At the DD-PBE0 on HSE06 geometries level, a pair made of an oxygen vacancy defect and a carbon-on-oxygen substitution (VO–CO) in monoclinic zirconium oxide (No. 14) (charge -1, spin 1/2, on the O site with 4 Zr at a mean 2.21 Å and the O site with 3 Zr at a mean 2.09 Å, about C1 symmetry, nucleus: Zr with 7 O at 2.06 to 2.28 Å, 3.39 Å from the atom with the most spin) (remark: not checked against measurements) shows an e²qQ/h (⁹¹Zr) of -24.7 MHz.